Calculated properties

* H-transfer step from adsorbed CH2C(C)CC(CH)CH2 to the Ru(10-15) surface, CH2C(C)CC(CH)CH2* → CH2C(C)CC(CH)CH* + H*: r2SCAN+rVV10//rev-vdW-DF2 (remark: not checked against measurements) energy of reaction with all species adsorbed separately 0.49 eV